the gas-phase ligand exchange via proton transfer MoCl4 + (CH3)3CNH2 → Mo((CH3)3CNH)Cl3 + HCl was studied in ωB97X-D3(BJ), where its reaction entropy change ΔS at 298 K and a pressure of 1 bar equals -15.2 J/(mol K) and its zero-point energy correction to the reaction enthalpy equals -12.6 kJ/mol.
the gas-phase oxidative addition PtCl2(CO)2 + HI → PtHCl2I(CO)2 was studied in ωB97X-D3(BJ), where its reaction entropy change ΔS at 298 K and a pressure of 1 bar equals -137.2 J/(mol K) and its zero-point energy correction to the reaction enthalpy equals 9.0 kJ/mol.